Computed values

hydroxylated bixbyite In2O3(111), with 3.4 bridging OH per nm², surface In atom (bonded to 5 O; 1.5 Å below the adsorbate-free surface's top heavy atom) beside the adsorbed product of the step O-H* + Ta(NMe2)5 → O-Ta(NMe2)4* + HNMe2, coverage 0.56 per nm² by r2SCAN+rVV10 (remark: the product may have lower forms) -> minimum In–O bond length 2.11 Å, distance from In to its farthest bonded O neighbor 2.23 Å